{"compound": "vanadium diselenide (VSe₂)", "system": "ultrathin sheet", "method": "DFT-PBE", "ionization potential (IP) [eV]": 5.55}
{"compound": "TiInN₂", "space_group": "#123", "system": "at the lattice parameters of HfTiN₂", "method": "RPBE", "DOS at E_F [states/eV per atom]": 0.412, "mean magnitude of the group velocity on the Fermi surface [10⁵ m/s]": 4.520}
{"compound": "LiPb₂O₆I", "space_group": "#225", "method": "DFT-PBEsol", "remark": "doubtful", "direction-averaged hole mass m_h (harmonic mean) [m_e]": 1.742}
{"compound": "Ti₃MoN₄", "space_group": "#65", "method": "DFT-PBE", "remark": "doubtful: it includes the strain energy of another functional's geometry", "enthalpy of formation [eV per atom]": -1.56}